{"compound": "W2AcTmN6", "space_group": "C2/c", "method": "r2SCAN", "rms displacement along one axis (Ac, 0 K) [pm]": 3.0, "rms displacement along one axis (Ac, 300 K) [pm]": 7.6}
{"compound": "BaSi(PO4)2", "space_group": "C2/m", "method": "r2SCAN", "rms displacement along one axis (Ba, 0 K) [pm]": 3.8, "rms displacement along one axis (Ba, 300 K) [pm]": 8.9}
{"compound": "Dy2O3", "space_group": "P-3m1", "method": "r2SCAN", "rms displacement along one axis (O, 0 K) [pm]": 5.6, "rms displacement along one axis (O, 300 K) [pm]": 8.4, "rms displacement along one axis (Dy, 0 K) [pm]": 3.0, "rms displacement along one axis (Dy, 300 K) [pm]": 6.9}
{"compound": "stannite Cu2ZnSiTe4", "space_group": "I-42m", "method": "r2SCAN", "rms displacement along one axis (Si, 0 K) [pm]": 5.0, "rms displacement along one axis (Si, 300 K) [pm]": 9.5, "rms displacement along one axis (Cu, 0 K) [pm]": 5.1, "rms displacement along one axis (Cu, 300 K) [pm]": 12.5, "rms displacement along one axis (Zn, 0 K) [pm]": 5.0, "rms displacement along one axis (Zn, 300 K) [pm]": 11.9}
{"compound": "GaInO3", "space_group": "R-3", "method": "r2SCAN", "rms displacement along one axis (O, 0 K) [pm]": 5.2, "rms displacement along one axis (O, 300 K) [pm]": 7.0, "rms displacement along one axis (Ga, 0 K) [pm]": 3.5, "rms displacement along one axis (Ga, 300 K) [pm]": 6.1, "rms displacement along one axis (In, 0 K) [pm]": 3.2, "rms displacement along one axis (In, 300 K) [pm]": 6.2}
{"compound": "2H-ScCuO2", "method": "r2SCAN", "rms displacement along one axis (O, 0 K) [pm]": 5.2, "rms displacement along one axis (O, 300 K) [pm]": 7.7, "rms displacement along one axis (Sc, 0 K) [pm]": 4.2, "rms displacement along one axis (Sc, 300 K) [pm]": 7.6, "rms displacement along one axis (Cu, 0 K) [pm]": 5.2, "rms displacement along one axis (Cu, 300 K) [pm]": 12.2}
{"compound": "Ba3Ge2B6O16", "space_group": "P-1", "method": "r2SCAN", "rms displacement along one axis (Ba, 0 K) [pm]": 3.8, "rms displacement along one axis (Ba, 300 K) [pm]": 9.2}